DFT results

At the PBEsol level, a neutral Al vacancy (9-fold site) in Ti6Rh7Al16 [Fm-3m] (29-atom cell) shows a density of states N(E) averaged over approximately EF ± 0.4 eV of 0.657 states/eV per atom.

At the HSE06 level, N substituting for O in BaB2GeO6 [R-3] (1 in 24) shows a calculated largest energy gap near the Fermi level of 3.380 eV, a calculated E_LUMO − E_HOMO of 3.380 eV, a net magnetic moment of the simulation cell (spin only) of 1 μB and a maximum local spin moment of 0.508 μB.